{"compound": "tetragonal BaIrPdGe2", "space_group": "I-4m2, tetragonal", "method": "r²SCAN", "electrons per atom (filled shells, Ge 4s)": 1.6, "band centre from the Fermi level (filled shells, Ge 4s) [eV]": -8.97, "electrons per atom (filled shells, Ge 4p)": 3.1, "band centre from the Fermi level (filled shells, Ge 4p) [eV]": -3.46}
{"compound": "EuMoO4Cl", "space_group": "P-1", "method": "r²SCAN", "electrons per atom (filled shells, O 2p)": 4.7, "band centre from the valence band top (filled shells, O 2p) [eV]": -2.57, "electrons per atom (filled shells, Cl 3p)": 5.4, "band centre from the valence band top (filled shells, Cl 3p) [eV]": -0.99}
{"compound": "MnTi2Te4", "space_group": "C2/m", "method": "r²SCAN", "electrons per atom (filled shells, Te 5p)": 4.6, "band centre from the Fermi level (filled shells, Te 5p) [eV]": -3.13}
{"compound": "Ta4NiGe", "space_group": "I422", "method": "r²SCAN", "electrons per atom (filled shells, Ge 4p)": 3.1, "band centre from the Fermi level (filled shells, Ge 4p) [eV]": -4.18}
{"compound": "rhombohedral Fe(SO4)2", "space_group": "R3, rhombohedral", "method": "r2SCAN+U", "electrons per atom (filled shells, Fe 3d)": 5.6, "band centre from the valence band top (filled shells, Fe 3d) [eV]": -6.03, "electrons per atom (filled shells, S 3p)": 1.2, "band centre from the valence band top (filled shells, S 3p) [eV]": -6.15, "electrons per atom (filled shells, O 2p)": 4.8, "band centre from the valence band top (filled shells, O 2p) [eV]": -3.08}
{"compound": "tetragonal Sc2Ni3CuSi4", "space_group": "P-4m2, tetragonal", "method": "r²SCAN", "electrons per atom (filled shells, Si 3p)": 3.2, "band centre from the Fermi level (filled shells, Si 3p) [eV]": -3.92}
{"compound": "monoclinic NaLiHfTe3", "space_group": "P21/m, monoclinic", "method": "r2SCAN+rVV10", "electrons per atom (filled shells, Hf 5d)": 2.7, "electrons per atom (filled shells, Te 5s)": 1.8, "band centre from the valence band top (filled shells, Te 5s) [eV]": -10.76, "electrons per atom (filled shells, Te 5p)": 4.7, "band centre from the valence band top (filled shells, Te 5p) [eV]": -2.31}
{"compound": "monoclinic Ag2CdSnSeS3", "space_group": "Cm, monoclinic", "method": "r2SCAN+rVV10", "electrons per atom (filled shells, Sn 5p)": 2.0, "electrons per atom (filled shells, Se 4p)": 4.8, "band centre from the valence band top (filled shells, Se 4p) [eV]": -2.72, "electrons per atom (filled shells, S 3p)": 4.9, "band centre from the valence band top (filled shells, S 3p) [eV]": -3.18}